Simulation summary

- complex of one oxygen vacancy and 2 fluorine atoms near the interface of amorphous SiO2 on single-layer MoS2, 1.8 Å from interface 1 on the amorphous SiO2 side: HSE06+D3(BJ) (remark: one site in one model; includes a wider rearrangement of the stack; not checked against measurements) binding energy (positive if bound) relative to 2 separate atoms of interstitial F 6.9 Å into the amorphous SiO2 (Fermi level at the VBM of monolayer MoS2) 7.99 eV